| crystal | symmetry | case | functional | remark | result |
|---|---|---|---|---|---|
| InGaSe2 | I222 | - | RPBE | - | orientationally averaged effective hole mass (harmonic average) 0.569 mₑ |
| monoclinic VSn2S2Se4 | C2/m, No. 12 | - | PBE+D3(BJ) | - | E_f -0.45 eV atom⁻¹ |
| trigonal Ge5C3 | P3m1, No. 156 | - | GFN1-xTB (tight binding) | doubtful: this method may have relaxed the cell to another structure than the given one; without LO-TO splitting | highest optical phonon frequency at Γ 922 1/cm |
| monoclinic In3AlN4 | Pm, No. 6 | -0.75% equibiaxial strain in (100) | PBEsol | - | electron band mass 0.07 mₑ |
| hexagonal Cu2TeSe | P-6m2, No. 187 | -3% equibiaxial strain in (0001) | PBE | - | unit cell dimension a 3.931 angstrom; c-axis length 5.621 angstrom; theoretical density 7.367 g/cc; average distance from each atom to its closest neighbor 2.646 angstrom; shortest Te nearest-neighbour distance 2.719 angstrom; distance from Te to its farthest first-shell neighbor 2.719 angstrom |
| tetragonal Rb2TaNbO6 | P4/mmm, No. 123 | +5.4% [110]/[001] shear strain | PET-OMAD-S (machine-learned potential) | - | total energy per atom referenced to zero strain 12.15 meV/atom; shear stress σs 5.567 GPa |
| tetragonal Pb3ZrTi2O9 | P4mm, No. 99 | +1.2% equibiaxial strain in (100) | SevenNet-0 (machine-learned potential) | - | total energy per atom referenced to zero strain 1.378 meV/atom; mean in-plane stress σ∥ (positive = tensile) 1.247 GPa |
| Fe2HgCd | Fm-3m | - | revTPSS | not the ground state; doubtful: it includes the strain energy of another functional's geometry | E_f 0.53 eV atom⁻¹ |